Simulation summary

bilayer of α-In2Se3-type In2Te3 (fourfold side up) on α-In2Se3-type In2Te3 (fourfold side down) in AbBcA CaBbC stacking, stacking listed bottom to top, anions in uppercase by DFT (LDA) (remark: not checked against measurements; a layer's own planes slip at some shifts, so it may keep its form only by symmetry) => E − E(AbBcA BcAaB) 56.83 meV per unit cell, perpendicular distance between facing atomic planes of neighbouring layers 2.996 Å, interlayer shear mode of rigid layers 11.0 cm-1, layer-breathing phonon frequency with the layers treated as rigid 21.8 cm-1